Compound; Symmetry; Method; Resistivity times mean free path along worst axis [×10⁻¹⁶ Ω m²]
Sb₃Se₄; #12; r2SCAN+rVV10; 221
Ta₅Sb₄; #87; DFT (r2SCAN); 29.5